Computed values

Q: What does LDA give for Ti₆PdSb₂ (P6̄2m)?
A: The density of states within about 0.2 eV of the Fermi energy is 0.859 states/eV per atom.

Q: What does vdW-DF give for GaGeTe (C2/m)?
A: The average volume per atom is 32 A^3/atom.

Task: estimate the PBEsol result for Rb₂AgInI₄ (P2/m).
Answer: bulk modulus K 14 GPa

Task: estimate the optB88-vdW result for ordered Sr₂Zn₀.₅Cd₀.₅Bi₂ (Cm).
Answer: average volume per atom 35 A^3/atom

Q: What does LDA+SOC give for IrPdO4 (Cmmm) (+1.5% biaxial strain in the (001) plane)?
A: The density of states within about 0.2 eV of the Fermi energy is 0.807 states/eV per atom and the highest spin moment of any atom is 0.000 Bohr magnetons.

Q: What does HSE06 give for VPd2Au (P4/mmm) (-0.75% uniaxial strain along [100])?
A: The theoretical VBM–CBM gap is 0.0 eV.

Q: What does SevenNet-0 (machine-learned potential) give for PbCd₂ZnSe₄ (Pm) ((001) biaxial strain, ε∥ = +2.4%, ε⊥ = 0)?
A: The energy relative to the unstrained structure is 8.949 meV/atom and the mean biaxial stress (tension positive) is 1.860 GPa.

Task: estimate the PBEsol result for BaSe3 (Cmcm).
Answer: bulk modulus K 21 GPa

Task: estimate the MACE-MPA-0+D3(BJ) (machine-learned potential) result for Ca₃Sb₂S₄Te₂ (R3̄m) (under biaxial strain of +0.75% in the (0001) plane).
Answer: energy relative to the unstrained structure 0.799 meV/atom and mean biaxial stress (tension positive) 0.651 GPa

Task: estimate the SevenNet-0 (machine-learned potential) result for HfPdAgAl (F4̄3m).
Answer: average volume per atom 17 A^3/atom

Q: What does DD-r²SCANH give for C2F6S (P21/m) (at 2 GPa)?
A: The theoretical VBM–CBM gap is 9.6 eV.

Q: What does rev-vdW-DF2 give for LaPdP (P6̄m2)?
A: The ΔEf is -1.3 eV/atom.